Task: estimate the DFT (PBE) result for V<sub>4</sub>CN<sub>3</sub> [Pmmm, orthorhombic] (remark: doubtful: it includes the strain energy of another functional's geometry).
Answer: formation energy -0.9 eV/atom

Q: What does PBEsol+D3(BJ) give for InGaS<sub>2</sub> [P-6m2, hexagonal] (remark: doubtful: it includes the strain energy of another functional's geometry)?
A: The formation energy is -0.6 eV/atom.